Computed values

Formula  Symmetry  Case  Method  Hole effective mass (harmonic mean over directions) [mₑ]  Strain energy [meV atom⁻¹]  Stress in shear [GPa]
monoclinic SnGeSi8C10  Pm  +1.8% shear strain between [001] and [010]  PBEsol  0.605  1.503  2.427